Si(110) with adsorbed H covering the rest of the surface, cell's unreacted Si-H bonds (9, held in place) around the step SiH3* → SiH* + H2(g) (at two bonded surface atoms (Si-SiH3 and Si-H)), cell covering 1.3 square nanometres by PBEsol Born charges (remark: not checked against measurements; rough, from few k-points) => total IR intensity of their stretching modes before the reaction step (electric field normal to the surface) 57 km/mol
H–Ge(100)(2×1) with one Ge–H bond per dimer atom, cell's unreacted Ge-H bonds (5, held in place) around the step Ge-H* + MoO2Cl2 → Ge-MoO2Cl* + HCl, cell covering 1.3 square nanometres by PBEsol Born charges (remark: not checked against measurements; the product may have lower forms; rough, from few k-points) => post-reaction IR intensity summed over their stretching modes, with the field perpendicular to the surface 61 km/mol
β-phase Si3N4 (0001) surface with areal densities of 6.0 NH2/nm² and 6.0 NH/nm², cell's unreacted N-H bonds (16, held in place) around the step N-H* + Hf(NEtMe)4 → N-Hf(NEtMe)3* + HNEtMe, cell covering 1.5 square nanometres by PBEsol Born charges (remark: not checked against measurements; rough, from few k-points) => total IR intensity of their stretching modes before the reaction step (electric field normal to the surface) 196 km/mol
α-cristobalite SiO2(101) with 4.9 single silanols per nm², cell's unreacted O-H bonds (5, held in place) around the step O-H* + RuCp2 → O-Ru(C5H5)* + CpH, 1.6 nm² cell by PBEsol Born charges (remark: not checked against measurements; the product may have lower forms; rough, from few k-points) => post-reaction IR intensity summed over their stretching modes, with the field perpendicular to the surface 22 km/mol